Computed values

When SiH2I2 adsorbed on a full inhibitor layer of butanethiol (bound by BuSH → C4H9* + S* + ½ H2; 2.7 per nm²), less one molecule per cell, on bare W(110) (1.48 nm² cell) is calculated with transition-state theory on rev-vdW-DF2//r2SCAN+rVV10 (remark: not checked against measurements; with estimated vibrations), the Arrhenius activation energy E$_{a}$,des for desorption of the intact molecule, T = 400 °C is 2.79 eV, the log10 of the molecular desorption rate constant in s⁻¹ at 250 °C is -9.7, the log10 of the molecular desorption rate constant in s⁻¹ at 400 °C is -3.6 and the log10 of the molecular desorption rate constant in s⁻¹ at 550 °C is 0.1.
We ran transition-state theory with Eckart tunneling on r2SCAN-D4//ωB97X-D3(BJ) on the gas-phase reaction HfI4 + Si(OH)(NH2)3 → Hf(OSi(NH2)3)I3 + HI (second reactant: a molecular model of a silanol on nitride; surface modeled: silicon nitride) (remark: not checked against measurements; another of the model's groups binds in the highest saddle, which may lie too low; overstated, as the saddle lies below the reactants) and found that its log10(k$_{∞}$/cm³ molecule⁻¹ s⁻¹) at 100 °C is -10.1, its log10(k$_{∞}$/cm³ molecule⁻¹ s⁻¹) at 200 °C is -11.3, its log10(k$_{∞}$/cm³ molecule⁻¹ s⁻¹) at 300 °C is -12.1 and its log10(k$_{∞}$/cm³ molecule⁻¹ s⁻¹) at 400 °C is -12.7.
We ran r2SCAN+rVV10 on perovskite (SrTiO$_{3}$)_4 containing 3 substitutional Ba at Sr positions (lowest arrangement found, (001) film clamped to the lattice of SrVO3, space group P4mm) (remark: not checked against measurements; functionals give different forms of the perovskite cell; for one orientation of the dopants) and found that its calculated band gap E$_{g}$ is 2.33 eV.
We ran ωB97M-V//ωB97X-D3(BJ) on the protolytic cleavage of a ligand from MoF$_{6}$ by CH$_{3}$CH(CH$_{3}$)OH yielding Mo(CH$_{3}$CH(CH$_{3}$)O)F$_{5}$ and HF in the gas phase (remark: this method missed its lab check on activation energies) and found that its ΔH‡(298 K) relative to separated reactants on the singlet surface is 35.5 kJ mol⁻¹.
We ran rev-vdW-DF2 on cyclo[C(CHC)CCHCHCH]* → cyclo[C(CHC)CCCHCH]* + H* on Ru(0001) (remark: this method missed its lab check) and found that its activation energy (E$_{a}$) relative to the adsorbed reactant state is 0.65 eV.
We ran scalar-relativistic r2SCAN on the isolated neutral He–Ga diatomic system (lowest electronic state found, interaction energy divided by the bare nuclear Coulomb repulsion) (remark: not checked against measurements) and found that its screening function at r = 0.7 Å is 0.0409, its screening function at r = 0.8 Å is 0.0289, its screening function at r = 0.9 Å is 0.0204, its screening function at r = 1 Å is 0.0144, its screening function at r = 1.1 Å is 0.0104 and its screening function at r = 1.2 Å is 0.00760.
When an O atom (of a hydroxyl; neighbours Zn at 1.98 Å (which has 4 O), Zn at 2.02 Å (4 O), Zn at 2.06 Å (4 O); H at 0.970 Å; 0.97 Å from the defect) at interstitial H (charge -1; as a hydroxyl; nearest metals Zn at 2.5 Å, Zn at 2.5 Å, Zn at 2.6 Å, Zn at 2.6 Å and Zn at 3.1 Å) in non-crystalline Ga-Zn oxide of metal composition Ga:Zn = 1:5 is calculated with r2SCAN (remark: not checked against measurements; a learned potential made the glass; metals trap two of the electrons, and in HSE06 such forms are almost never as stable as charge +1; includes a lasting rearrangement of the glass; without the cell's charged background, about 0.2 eV higher per unit of positive charge; with the core hole its sign may differ), the O 1s BE shift (initial state only) vs. mean O BE of the defect-free film is 1.22 eV and the initial-state contribution to the O 1s binding energy shift, referenced to the same atom with no defect present is 1.43 eV.
We ran TASK on r2SCAN geometries on P63mc 4H-SiC with 0.781% substitution of Si by P (3.8×10²⁰ cm⁻³) (neutral dopant in a periodic supercell, quasi-cubic site with 4 C neighbors, undoped r2SCAN lattice parameters, 3m site symmetry, without SOC) (remark: the same calculation in HSE06 missed its lab check; another form is close in energy, and other methods may prefer it) and found that its optical mass for the same number of electrons added to the frozen bands of the undoped host is 0.391 m0 and its unscreened ħω_p (undoped host, rigid bands, same electron concentration) is 1.15 eV.
We ran optB88-vdW//rev-vdW-DF2 on CH$_{3}$OH(ads) → CH$_{3}$O(ads) + H(ads) on Si-terminated NiSi$_{2}$(111) (remark: the same calculation in rev-vdW-DF2 missed its lab check) and found that its activation energy (E$_{a}$) relative to the adsorbed reactant state is 0.41 eV and its E$_{a}$,app (from the gas-phase reactant) is -0.08 eV.
When a short-circuited Pd(001)/PbTiO$_{3}$(001)/Pd(001) capacitor with a tetragonal P4mm film (16 cation planes thick, ending in TiO2 below and PbO above, fcc Pd strained to fit the film, abrupt single-domain model, polarized away from the top interface, planes counted from the interface that the polarization points away from) is calculated with r2SCAN+rVV10 (remark: not checked against measurements), the local cation–anion polar displacement normal to the interface at cation plane 1 is 0.30 angstrom, the local cation–anion polar displacement normal to the interface at cation plane 2 is 0.14 angstrom, the local cation–anion polar displacement normal to the interface at cation plane 3 is 0.24 angstrom, the local cation–anion polar displacement normal to the interface at cation plane 4 is 0.18 angstrom, the local cation–anion polar displacement normal to the interface at cation plane 5 is 0.22 angstrom and the local cation–anion polar displacement normal to the interface at cation plane 6 is 0.18 angstrom.
We ran r2SCAN-D4/SMD//B3LYP-D4 with no outer waters on the aqueous equilibrium [Ga(H2O)6]³⁺ + CH3O3S⁻ ⇌ [Ga(CH3O3S)(H2O)5]²⁺ + H2O (ligand, in any protonation state: methanesulfonate) (remark: the same calculation in ωB97M-V/SMD missed its lab check; the method's mean absolute error on like measurements is 8.8 log units) and found that its log K for binding at 25 °C is 5.1.
We ran r2SCAN on an In atom (bonded to 6 O; 3.36 Å from the defect) at interstitial H (charge -1; as H on metal; nearest metals In at 1.9 Å, In at 2.0 Å, In at 3.2 Å, In at 3.4 Å and In at 3.5 Å) in non-crystalline In-Ga oxide of metal composition In:Ga = 3:1 (remark: such values missed their lab check, which had only other elements; a learned potential made the glass; usually not the lowest form at this charge) and found that its ¹¹⁵In quadrupole coupling C_Q (eQV_zz/h) is 308 MHz and its quadrupole asymmetry parameter η is 0.20.
We ran harmonic transition-state theory on r2SCAN+rVV10//rev-vdW-DF2 on HCOO* → CO$_{2}$* + H* on Co(0001) (remark: the same calculation in rev-vdW-DF2 missed its lab check on barriers) and found that its lg(k$_{fwd}$/s⁻¹) at 200 °C is 4.9, its lg(k$_{fwd}$/s⁻¹) at 300 °C is 6.3, its lg(k$_{fwd}$/s⁻¹) at 400 °C is 7.3 and its log10(k$_{rev}$/s⁻¹) at 300 °C, per site at unit coverages is 5.9.
We ran HSE06 on r2SCAN+rVV10 geometries on substitutional magnesium at the Hf site in the 180° polarization domain wall lying on (010) in Pca2_1 HfO$_{2}$ (DW type: locally Pbca with tetragonal pattern inverted and no polar-layer offset, charge: -2, defect position in nonpolar parent cell: (0, 0, 0), DW area per defect: 53 Å²) (remark: not checked against measurements; uncorrected for its images' field, which can attract the wall) and found that its domain-wall binding energy of the defect (positive = bound) is 0.043 eV and its absolute energy difference between the two domains is 0.001 eV.
We ran transition-state theory on r2SCAN+rVV10 with rev-vdW-DF2's prefactor on a single aluminum atom on the clean, distorted (100) face of cubic TaN (remark: this method missed its lab check on barriers; the slab's magnetism may be an artefact; a soft, vacancy-free slab, unlike the real crystal) and found that its Γ$_{hop}$ per path in the easiest direction at 25 °C is 0.085 s⁻¹, its Γ$_{hop}$ per path in the easiest direction at 100 °C is 47 s⁻¹, its Γ$_{hop}$ per path in the easiest direction at 250 °C is 62000 s⁻¹ and its Γ$_{hop}$ per path in the easiest direction at 400 °C is 3.4e+06 s⁻¹.
We ran PBE0-D3(BJ)//ωB97X-D3(BJ) on the gas-phase dissociative ionization e⁻ + GaMeI → GaMe + I⁺ + 2 e⁻ (remark: not checked against measurements) and found that its minimum energy thermochemically required for the reaction at 0 K is 12.23 eV.
We ran r2SCAN ΔSCF on r2SCAN+rVV10 geometries on a Cl atom (bonded to Hf, and to Al of the surface; Cl-Hf 2.59 Å, Cl-surface Al 2.27 Å; one of 2 alike) of intact adsorbed HfCl4 on pristine α-Al$_{2}$O$_{3}$(0001) (adsorbed at a surface density of 0.73 × 10¹⁴ per cm²) (remark: its lab check passed, but had no case like this; at best metastable, as a reacted form is lower) and found that its Cl 2p3/2 core ionization energy (relative to the vacuum level of the surface with no adsorbate, calibrated using one experimental peak) is 204.63 eV.
When an O atom (neighbours Ga at 1.96 Å (which has 5 O), Zn at 1.96 Å (4 O), In at 2.17 Å (5 O), In at 2.22 Å (5 O); 2.54 Å from the defect) at interstitial H (charge -1; as H on metal; nearest metals In at 1.9 Å, In at 2.0 Å, Zn at 2.2 Å, Ga at 3.2 Å and Zn at 3.3 Å) in reduced-density amorphous InGaZnO$_{4}$ (ρ = 5.53 g cm⁻³) is calculated with LAK ΔSCF on r2SCAN geometries (remark: not checked against measurements; a learned potential made the glass; usually not the lowest form at this charge; without the cell's charged background, about 0.2 eV higher per unit of positive charge), the O 1s chemical shift in binding energy, referenced to the average of all O sites in the defect-free film is -0.10 eV.
When AlHCl* → AlH* + Cl* on Ni(111) is calculated with harmonic transition-state theory on r2SCAN+rVV10//rev-vdW-DF2 (remark: the same calculation in rev-vdW-DF2 missed its lab check on barriers), the lg(k$_{fwd}$/s⁻¹) at 200 °C is 12.0, the lg(k$_{fwd}$/s⁻¹) at 300 °C is 12.1, the lg(k$_{fwd}$/s⁻¹) at 400 °C is 12.1 and the log10(k$_{rev}$/s⁻¹) at 300 °C, per site at unit coverages is 10.1.
When the reaction CH3CH2CH3* → CH3CH2CH2* + H* on Mo(110) is calculated with harmonic transition-state theory on optB88-vdW//rev-vdW-DF2 (remark: the same calculation in rev-vdW-DF2 missed its lab check on barriers), the lg(k$_{fwd}$/s⁻¹) at 200 °C is 4.3, the lg(k$_{fwd}$/s⁻¹) at 300 °C is 5.6, the lg(k$_{fwd}$/s⁻¹) at 400 °C is 6.5, the log10(k$_{rev}$/s⁻¹) at 300 °C, per site at unit coverages is 0.8 and the log₁₀ of the surface reaction probability per collision from the gas phase at 300 °C is -5.9.
We ran optB88-vdW//rev-vdW-DF2 on the surface reaction SiCl$_{2}$I$_{2}$* → SiClI$_{2}$* + Cl* on the Si-terminated PtSi(011) surface (axes b < a < c) (remark: not checked against measurements; a pose with a barely broken bond is lower; a bond is so stretched that an adsorbate may be little more than its pieces) and found that its reaction energy E$_{rxn}$, non-interacting separate adsorbates is -1.74 eV.
We ran B2GP-PLYP-D3(BJ)//ωB97X-D3(BJ) on ScCl$_{2}$ → ScCl + Cl (gas phase) (remark: not checked against measurements; a ground state's spin is unsure) and found that its energy required to break the bond at T = 0 K is 4.96 eV.
When dissociative electron attachment to gas-phase RuOF yielding O⁻ and RuF is calculated with CCSD(T)//ωB97X-D3(BJ) (remark: not checked against measurements; some of this molecule's thresholds have a large triples correction; a ground state's spin is unsure), the minimum energy thermochemically required for the reaction at 0 K is 4.02 eV.
When a self-supporting film (orientation (110), thickness 1.75 nm) of cubic Rh (space group Fm$\bar{3}$m) (13-layer slab at 300 K, current in the [1$\bar{1}$0] direction) is calculated with PBEsol + non-self-consistent spin-orbit coupling on rescaled r2SCAN geometries (remark: not checked against measurements; functionals differ widely on its moments), the ballistic conductance per unit width is 35.6 G₀/nm, the ballistic conductance per unit cross-sectional area is 1.59 ×10¹⁵ S/m², the ballistic conductance per unit area relative to bulk is 0.695 and the conductivity relative to bulk at the same constant relaxation time is 0.524.